DFT results

When the gas-phase reaction Bi(OMe)3 → Bi(OMe)2 + OMe is calculated with a collision-limit estimate on PBE0-D3(BJ) (remark: not checked against measurements), the log10(k∞,max/s⁻¹) at 200 °C is -8.8, the log10(k∞,max/s⁻¹) at 300 °C is -4.0 and the log10(k∞,max/s⁻¹) at 400 °C is -0.6.
We ran r2SCAN-D4/SMD//B3LYP-D4 on the aqueous reaction H2O + SiH2(OH)(GeH3) → SiH2(OH)2 + GeH4 (undissociated molecules at 1 mol/L in pure water, no explicit solvent) (remark: checked against only a few measurements) and found that its ΔG_rxn at 25 °C is -98.0 kJ mol⁻¹.
When the Mn_Si defect in alpha-silicon nitride (Wyckoff position 6c, coordinated by 4 N at an average distance of 1.74 Å) is calculated with DFT-HSE06 (remark: less sure for a partly filled d or f shell; the host's gap may be too narrow; this method missed its lab check), the (+/0) level relative to the valence band maximum is 0.84 eV, the (+/0) level's depth below the conduction band minimum is 5.29 eV, the (0/-) level relative to the valence band maximum is 1.87 eV, the (0/-) level's depth below the conduction band minimum is 4.27 eV, the (-/2-) level relative to the valence band maximum is 3.31 eV and the (-/2-) level's depth below the conduction band minimum is 2.82 eV.
We ran RPBE on an isolated H adatom on Al(111) (remark: not checked against measurements) and found that its Eb of the adatom relative to the free atom (negative = bound) is -2.018 eV.
We ran r2SCAN+rVV10 on rev-vdW-DF2 geometries on an ordered monolayer of the thiol C10H5F17S (R-SH → RS* + H*, R = 1H,1H,2H,2H-perfluorodecyl, H* on a surface anion) on alpha-phase Al2O3 with a clean exposed (0001) plane (remark: not checked against measurements; a small difference, which magnifies errors; at one density or more, a surface atom has sunk, which raises the work function, and another form may be as low) and found that its reaction energy ΔEr per molecule inserted into the monolayer (from 2.04 to 2.56 molecules/nm², negative if downhill) is -2.4 eV.
When the Al_C defect in carbon (Fd-3m) (charge state +1, 2 unpaired electrons, free-carrier scattering neglected, defect concentration 1 × 10²⁰ cm⁻³) is calculated with PBEsol (partly with r2SCAN force constants) + T-matrix and Boltzmann transport (remark: the same calculation in r2SCAN missed its lab check on dopants that give free carriers; leaves out scattering by the defect's spin or reorientation; rough, as its spin state depends on the k-points), the average rate of phonon scattering by defects at 4 THz from bond-stiffness changes alone is 0.59 ns⁻¹, the average rate of phonon scattering by defects at 6 THz from bond-stiffness changes alone is 3.3 ns⁻¹, the average rate of phonon scattering by defects at 8 THz from bond-stiffness changes alone is 12 ns⁻¹, the average rate of phonon scattering by defects at 12 THz from bond-stiffness changes alone is 120 ns⁻¹, the average rate of phonon scattering by defects at 16 THz from bond-stiffness changes alone is 200 ns⁻¹ and the average rate of phonon scattering by defects at 24 THz from bond-stiffness changes alone is 99 ns⁻¹.
When a Ga atom (bonded to 6 O; 2.32 Å from the defect) at an O vacancy holding two H (charge +2; as one H on metal and a hydroxyl; the missing O was bonded to 4 In; nearest metals In at 2.0 Å, In at 2.3 Å, In at 2.4 Å, In at 2.7 Å and In at 3.6 Å) in amorphous In-Ga-Zn-O (In:Ga:Zn = 2:1:1) is calculated with HSE06 on r2SCAN geometries (remark: such values missed their lab check; a learned potential made the glass), the ⁷¹Ga quadrupole coupling C_Q (eQV_zz/h) is -10.6 MHz.
We ran a collision-limit estimate on CCSD(T)//PBE0-D3(BJ) on the gas-phase reaction ZnHCl → ZnH + Cl (remark: not checked against measurements) and found that its log10(k∞,max/s⁻¹) at 200 °C is -34.0, its log10(k∞,max/s⁻¹) at 300 °C is -25.3 and its log10(k∞,max/s⁻¹) at 400 °C is -19.1.
We ran DFT-HSE06 on F on N's site in wurtzite GaN (P63mc) (net spin 0 μB at charge +2 and 1 μB at charge +1) (remark: one charge is never the lowest (negative U); such values missed their lab check) and found that its lattice relaxation energy in charge state +2, starting from the relaxed structure of charge state +1 is 1.23 eV.
We ran HSE06 on r2SCAN geometries on an O atom (bonded to 4 Zn; 2.70 Å from the defect) at interstitial H (charge -1; as a hydroxyl; nearest metals Zn at 2.4 Å, Ga at 2.5 Å, Zn at 2.6 Å, Ga at 2.7 Å and Zn at 2.7 Å) in amorphous In-Ga-Zn oxide (In:Ga:Zn = 1:2:1) (remark: such values missed their lab check; a learned potential made the glass; it may ionize in a larger cell; metals trap two of the electrons, and in HSE06 such forms are almost never as stable as charge +1; the sign means little, as η is near 1) and found that its ¹⁷O quadrupolar coupling constant C_Q is 1.70 MHz.
When Ca on Al's site paired with one Al vacancy in Al2Ca (Fd-3m) is calculated with DFT-r2SCAN (remark: this method missed its lab check on diffusion in compounds), the activation barrier for hopping is 1.13 eV and the sum of defect formation energy and migration barrier, stoichiometric crystal at 300 °C is 4.17 eV.
We ran DFT-r2SCAN on orthorhombic antipolar Hf0.5Zr0.5O2 (space group No. 61, Pbca) containing tellurium on 3.12% of its cation sites (zero stress, one Zr16Hf15TeO64 special quasirandom structure (SQS)) (remark: not checked against measurements) and found that its energy relative to the polar orthorhombic Pca2_1 phase is -8.1 meV per formula unit.
When the gas-phase dissociative electron attachment e⁻ + CF3CH=CHF → CF3⁻ + CHF=CH (parent molecule: (E)-1,3,3,3-tetrafluoropropene) is calculated with CCSD(T)//ωB97X-D3(BJ) (remark: not checked against measurements), the thermochemical threshold Eth(0 K) is 3.02 eV.
We ran DFT-HSE06 on a Ge dangling bond (backed by two Ge and one O) with P in place of the Ge near the interface of HfO2 on Ge(001) (bottom interface Ge(001)/HfO2, no. 2, 0.3 Å on the Ge side) (remark: one site in one model; not checked against measurements) and found that its passivation reaction energy (negative if exothermic) exchanging atoms with black P and Ge (Fermi level at mid-gap of Ge) is -0.05 eV.
When wurtzite AlN co-doped with Mg on 8.33% of cation sites and O on 8.33% of anion sites (zero stress, one Al44Mg4N44O4 special quasirandom structure (SQS)) is calculated with DFT (LDA) (remark: the same calculation in r2SCAN+rVV10 missed its lab check), the high-frequency dielectric constant perpendicular to the c axis is 4.34 and the ε∞ parallel to c is 4.55.
We ran PBE0-D3(BJ)//ωB97X-D3(BJ) on the reaction Zr(OH)2(g) + e⁻ → Zr(OH)⁺(g) + OH(g) + 2e⁻ (remark: not checked against measurements; a ground state's spin is unsure) and found that its thermochemical threshold Eth(0 K) is 11.49 eV.